InGaPSb(11-20) in No. 156, 4.2 Å film by r²SCAN -> ⟨dNN⟩ 2.431 Å, geometric slab thickness excluding atomic radii 3.220 Å, min. internuclear distance 2.292 Å
BaAu2P4(100) in No. 70, 4.9 Å film by GGA-PBEsol -> CBM depth below vacuum 3.50 eV
HfZr3N2 in P-3m1, neutral Zr interstitial, 36-atom cell by r²SCAN+SOC -> DOS within ~0.4 eV of EF 0.595 states/eV per atom
SbP3S6 in No. 26 by HSE06+D3(BJ) -> calculated energy band gap 1.09 eV
CaLa3Pt2 in No. 26 by r²SCAN -> atomic volume 28.6 Å^3/atom
VCo2Si3 in No. 160, Co-site Ir (next to 5 Si and 3 V), 1 in 8 by GGA-PBEsol -> substitutional energy 0.28 eV
SrIrNiSb2 in P4/nmm, (100) surface, 13.6 Å film by MVS -> workfunction 4.04 eV
Ba2In3Bi2, film with its surfaces parallel to the (100) planes, about 12 Å thick (on the ordered crystal's own axes) by r²SCAN -> calculated energy band gap 0.00 eV
RbMnSe2 in No. 119 by GGA-PBEsol -> atomic volume 26.8 Å^3/atom
K2Li3AgV2O8 in No. 81 by HSE06 -> D_calc 3.391 g cm⁻³, ⟨dNN⟩ 1.933 Å, unit-cell parameter a 5.388 Å, c-axis lattice parameter 7.367 Å, mean separation ⟨d⟩ between silver and its 4 closest neighbors 2.347 Å, mean separation ⟨d⟩ between lithium and its 4 closest neighbors 2.084 Å
Cs2ZnSnTe3Se in No. 8 by GGA-PBEsol -> longitudinal wave velocity of the polycrystalline aggregate 2.401 km/s, aggregate shear-wave velocity VS 1.328 km/s, Debye temperature from elastic constants 134.1 K
Ag2ZnAlTe4 in No. 82, Al-site Ge, 1 in 4 by HSE06 -> substitutional energy 0.62 eV
Ca2Zn3Ga4Al in No. 115, neutral vacant Zn site (8-fold site), 30-atom cell by r²SCAN+SOC -> DOS within ~0.4 eV of EF 0.312 states/eV per atom
In3GaAl2P6 in No. 21 by GGA-PBEsol -> lowest photon energy hν with α ≥ 10 μm⁻¹ 2.330 eV, R at 589 nm 35.41 %, refractive index at 589 nm 3.924, imaginary refractive index (589 nm) 0.231, refractive index at 193 nm 1.169, imaginary refractive index (193 nm) 2.637
Y2C3N6 in No. 12, C-site Al (site 1 of 2), 1 in 9 by HSE06 -> calculated largest gap near EF 2.077 eV, calculated E_LUMO − E_HOMO 2.077 eV, net spin magnetisation per cell 1 μB, highest spin magnetic moment among all atomic sites 0.608 μB
PtNiCuAl3 in No. 156, neutral antisite Cu on the Pt sublattice, 36-atom cell, from the pure elements by r²SCAN+SOC -> E_form 1.77 eV